amorphous Si₀.₁₅As₀.₂₃Te₀.₆₂ by r2SCAN+rVV10 (remark: a learned potential made the glass) -> mass density (ρ) 4.971 g/cc, elastic modulus 18.891 GPa, mean coordination number (MCN) 2.567, average bond length 2.602 Å, formation energy per atom (E_form) 0.067 eV/atom